Ge vacancy near the SiO<sub>2</sub>/Si<sub>0.75</sub>Ge<sub>0.25</sub>(110) interface (Si<sub>0.75</sub>Ge<sub>0.25</sub> strained to Si), 6.8 Å into the Si0.75Ge0.25 from interface 1, at a site bonded to 1 Ge + 3 Si by TASK (remark: one site in one model; a nearby site is lower; a lower state of another sort isn't counted; the same calculation in HSE06 missed its lab check) → ε(0/-1) − E<sub>VBM</sub>, Si<sub>0.75</sub>Ge<sub>0.25</sub> 0.32 eV, ε(-1/-2) − E<sub>VBM</sub>, Si<sub>0.75</sub>Ge<sub>0.25</sub> 0.34 eV